Simulation summary

At the r2SCAN level, an O vacancy defect near the interface of an amorphous SiO2 film with a β-Ga2O3(010) substrate (d = 4.3 Å from interface 1 into a-SiO2, local coordination 2 × Si) (remark: one site in one model; a metastable level in HSE06; a nearby site is lower; a lower state of another sort isn't counted; not converged with the cell's size; the same calculation in HSE06 missed its lab check) shows a Fermi-level position of the +2/+1 charge-state crossover above the β-Ga2O3 VBM of 2.26 eV.